Simulation summary

compound & space group & functional & remark & highest optical phonon frequency at Γ [cm^-1] \\
\hline
Hf3Ti3GeSi2 & P-62m & HSE06 hybrid DFT & without LO-TO splitting & 361 \\